First-principles data

1. 2H-WS2 [P63/mmc], Ce on W's site: G0W0@r2SCAN + r2SCAN+rVV10 relaxation energies (remark: less sure for a partly filled d or f shell; not converged with the cell's size; not checked against measurements) ε(-2/-1) − E_v 0.86 eV
2. 4H-silicon carbide [P63mc], interstitial Ti (Ti_i): DD-RSH-CAM (remark: a lower state may be missing; less sure for a partly filled d or f shell; this method missed its lab check) ε(0/+1) − E_v 2.98 eV, E_c − ε(0/+1) 0.35 eV
3. Bi on O's site in free-standing monolayer BiOCl: rev-vdW-DF2 (remark: the same atoms are lower as another defect; such values missed their lab check) ε(-1/+1) − E_v 1.90 eV, E_c − ε(-1/+1) 0.85 eV, position of the +1/-1 defect transition level relative to E_vac -5.76 eV
4. zinc-blende cadmium sulphide, Sb on the Cd site (Sb_Cd): G0W0@r2SCAN + r2SCAN relaxation energies (remark: not converged with the cell's size; not checked against measurements) ε(+1/+2) − E_v 0.61 eV
5. theta-aluminum oxide, aluminum–oxygen divacancy (v_Al–v_O), lowest-energy configuration for each charge state: r2SCAN meta-GGA (remark: not checked against measurements) ε(-1/0) − E_v 0.89 eV, pressure coefficient of the energy separation from the VBM up to the (0/-1) level 7 meV/GPa, ∂(E_CBM − ε(0/-1))/∂P 38 meV/GPa
6. MgO [Fm-3m], Cu on Mg's site, in its lowest form at each charge: DD-r2SCAN (remark: not checked against measurements) ε(0/+1) − E_v 2.27 eV, pressure coefficient of the energy separation from the VBM up to the (+1/0) level 13 meV/GPa, ∂(E_CBM − ε(+1/0))/∂P 52 meV/GPa
7. Ru on Pt's site in free-standing monolayer 1T-PtS2: r2SCAN+rVV10 (remark: such values missed their lab check) ε(-2/-1) − E_v 2.66 eV, E_c − ε(-2/-1) -0.60 eV, position of the -1/-2 defect transition level relative to E_vac -4.02 eV
8. Hf on Mo's site beside a vacancy of Te in free-standing monolayer 2H-MoTe2: r2SCAN+rVV10 (remark: such values missed their lab check) ε(-2/-1) − E_v 1.14 eV, E_c − ε(-2/-1) 0.04 eV, position of the -1/-2 defect transition level relative to E_vac -3.94 eV
9. Pd on Pt's site beside a vacancy of Se in free-standing monolayer 1T-PtSe2: HSE06 hybrid DFT (remark: such values missed their lab check) ε(0/+1) − E_v 0.31 eV, E_c − ε(0/+1) 1.67 eV, position of the +1/0 defect transition level relative to E_vac -5.82 eV, ε(-1/0) − E_v 1.39 eV, E_c − ε(-1/0) 0.59 eV, position of the 0/-1 defect transition level relative to E_vac -4.75 eV
10. a vacancy of Mo in free-standing monolayer MoSSe (Janus 2H): dielectric-dependent range-separated hybrid r2SCAN (remark: such values missed their lab check) ε(-2/-1) − E_v 2.32 eV, E_c − ε(-2/-1) 0.28 eV, position of the -1/-2 defect transition level relative to E_vac -4.02 eV
11. h-boron nitride [P63/mmc], interstitial Au (Au_i): G0W0@r2SCAN + r2SCAN+rVV10 relaxation energies (remark: a lower state may be missing; spin-orbit coupling matters here, and is left out; less sure for a partly filled d or f shell; the host's gap may be too narrow; not converged with the cell's size; not checked against measurements) ε(0/+1) − E_v 3.52 eV, ε(-1/0) − E_v 3.86 eV
12. IGZO [P2/m], Ag on the Ga site (Ag_Ga), cation-ordered phase, lowest-total-energy configuration at each defect charge: HSEsol (remark: not checked against measurements) ε(0/+1) − E_v 0.24 eV, pressure coefficient of the energy separation from the VBM up to the (+1/0) level -10 meV/GPa, ∂(E_CBM − ε(+1/0))/∂P 33 meV/GPa
13. Cu atom dissolved interstitially in amorphous HfAl2O5, ensemble mean over amorphous models, lowest-energy site in each: HSE06 on r2SCAN geometries (remark: not checked against measurements; a learned potential made the glass) ε(+1/+2) − E_v 2.24 eV
14. O on Te's site in free-standing monolayer GaTe: r2SCAN+rVV10 with spin–orbit coupling (remark: depends on the cell's size; such values missed their lab check) ε(-1/0) − E_v 1.81 eV, E_c − ε(-1/0) -0.10 eV, position of the 0/-1 defect transition level relative to E_vac -3.60 eV
15. monoclinic hafnia [P21/c], Sr on the Hf site (Sr_Hf), total spin moment of 2 μB in the +2 charge state and 1 μB in the +1 charge state, with a metastable structure in the +1 charge state: DD-r2SCAN (remark: the host itself traps this carrier about as well) ε(+1/+2) − E_v 0.92 eV, E_c − ε(+1/+2) 5.66 eV
16. wurtzite AlN [P63mc], Si on N's site, net spin 2 μB at charge +1 and 1 μB at charge 0: HSE06 hybrid DFT ε(0/+1) − E_v 2.26 eV, E_c − ε(0/+1) 3.33 eV; vs experimental value: AlN (P63mc): defect level below the conduction band 250 meV (for Si, donor ionization energy), defect level below the conduction band 60 meV (for Si, donor)
17. Ge4Se3S [P-1], Cl on the S site (Cl_S), alloy with ordered site occupancies: r2SCAN+rVV10 with HSE06 band edges + a hydrogenic model with r2SCAN's band mass (remark: this method missed its lab check) ε(0/+1) − E_v 1.44 eV, E_c − ε(0/+1) 0.01 eV
18. a vacancy of Mo in free-standing monolayer 2H-MoS2: rev-vdW-DF2 (remark: such values missed their lab check) ε(0/+1) − E_v -0.05 eV, E_c − ε(0/+1) 1.78 eV, position of the +1/0 defect transition level relative to E_vac -6.21 eV, ε(-1/0) − E_v 1.06 eV, E_c − ε(-1/0) 0.67 eV, position of the 0/-1 defect transition level relative to E_vac -5.10 eV
19. an extra Pb atom in hydrogenated amorphous silicon carbonitride (SiCN:H) with 39% H, mean over cells' lowest sites: DD-PBE0 on r2SCAN geometries (remark: not checked against measurements; the glass is a bond-switching model) ε(0/+2) − E_v 2.09 eV
20. one N atom replacing one O atom in amorphous In-Ga oxide (In:Ga atomic ratio 3:1), 3-fold O site, pre-defect bonds to In of 2.14/2.19/2.28 Å: r2SCAN meta-GGA (remark: a learned potential made the glass; not checked against measurements, and a related check on crystals missed; one site in one model) ε(-1/+1) − E_v 1.16 eV
21. monoclinic zirconium dioxide, N on the O site (N_O), 4e Wyckoff site with mixed coordination by zirconium (3) and oxygen (1), ⟨d⟩ = 2.21 Å over all neighbours: G0W0@r2SCAN + r2SCAN relaxation energies (remark: the host's gap may be too narrow; not converged with the cell's size; not checked against measurements) ε(0/+2) − E_v 1.88 eV, ε(-1/0) − E_v 2.03 eV
22. 4% biaxially stretched free-standing 2H-WSe2 monolayer containing one selenium monovacancy: rev-vdW-DF2 (remark: such values missed their lab check) ε(-1/0) − E_v 1.33 eV, E_c − ε(-1/0) -0.24 eV, position of the 0/-1 defect transition level relative to E_vac -4.09 eV
23. zinc-blende SiGe [F-43m], Rh on Si's site, an ordered alloy, net spin 1 μB at charge 0 and 0 μB at charge -1: HISS (remark: the same atoms are lower as another defect; this method missed its lab check) ε(-1/0) − E_v 0.93 eV, E_c − ε(-1/0) 0.42 eV
24. wurtzite gallium(III) nitride [P63mc], Ge–H defect pair (Ge_Ga–H_i), total spin moment of 1 μB in the +1 charge state and 0 μB in the 0 charge state, with a metastable structure in the 0 charge state: HSE06 hybrid DFT (remark: one charge is never the lowest (negative U); the pair isn't bound at some charges) ε(0/+1) − E_v 2.46 eV, E_c − ε(0/+1) 0.75 eV
25. Re on Zr's site in free-standing monolayer 1T-ZrS2: HSE06 hybrid DFT (remark: the defect holds the carrier little better than the perfect sheet does; such values missed their lab check) ε(+1/+2) − E_v 0.00 eV, E_c − ε(+1/+2) 2.05 eV, position of the +2/+1 defect transition level relative to E_vac -7.11 eV
26. Nb on Mo's site in free-standing monolayer MoSi2N4: r2SCAN+rVV10 (remark: such values missed their lab check) ε(-1/0) − E_v 0.46 eV, E_c − ε(-1/0) 1.45 eV, position of the 0/-1 defect transition level relative to E_vac -5.02 eV
27. an extra Cu atom in borosilicate glass with four B to 15 Si, mean over cells' lowest sites: r2SCAN meta-GGA (remark: not checked against measurements; the glass is a bond-switching model) ε(+1/+2) − E_v 0.01 eV, ε(-1/+1) − E_v 4.56 eV
28. zinc-blende indium(III) arsenide [F-43m], interstitial Ta (Ta_i): DD-RSH-CAM + a hydrogenic model with r2SCAN's band mass (remark: a lower state may be missing; spin-orbit coupling matters here, and is left out; less sure for a partly filled d or f shell; this method missed its lab check) ε(+2/+3) − E_v 0.51 eV, E_c − ε(+2/+3) 0.03 eV, ε(+1/+2) − E_v 0.52 eV, E_c − ε(+1/+2) 0.01 eV, ε(0/+1) − E_v 0.53 eV, E_c − ε(0/+1) 0.00 eV
29. atomic Cu incorporated interstitially in a-C:H ([H] = 36 at.%), ensemble mean over amorphous models, lowest-energy site in each: r2SCAN+rVV10 on r2SCAN geometries (remark: not checked against measurements; the glass is a bond-switching model) ε(0/+1) − E_v 0.73 eV, ε(-1/0) − E_v 2.19 eV
30. zinc-blende gallium(III) arsenide [F-43m], vacancy–H defect pair (v_As–H_i), lowest-energy configuration for each charge state: r2SCAN meta-GGA ε(0/+2) − E_v 0.33 eV, pressure coefficient of the energy separation from the VBM up to the (+2/0) level -68 meV/GPa, ∂(E_CBM − ε(+2/0))/∂P 179 meV/GPa
31. sinoite (disilicon dinitride oxide), vanadium on the Si site: G0W0@r2SCAN + r2SCAN relaxation energies (remark: less sure for a partly filled d or f shell; the host's gap may be too narrow; not converged with the cell's size; not checked against measurements) ε(0/+1) − E_v 2.40 eV
32. substitutional defect As_S in an unsupported 1T-SnS2 sheet one monolayer thick: r2SCAN+rVV10 (remark: the same atoms are lower as another defect; such values missed their lab check) ε(+1/+2) − E_v -0.28 eV, E_c − ε(+1/+2) 2.23 eV, position of the +2/+1 defect transition level relative to E_vac -7.39 eV